At the MACE-MPA-0 (machine-learned potential) level, monoclinic InAl7N5As2P (space group #6) shows a Hill shear modulus of 45.74 GPa, a modulus of elasticity (Hill average) of 122.2 GPa, a Γ-point frequency of the computational cell's topmost phonon branch of 693.6 1/cm, an enthalpy of mixing ΔH_mix from the Pm end members InAl7N5P3 and InAl7N5As3 of 9.793 meV/atom, a ν_VRH of 0.336 and a calculated Vickers hardness (empirical relation) of 6.907 GPa.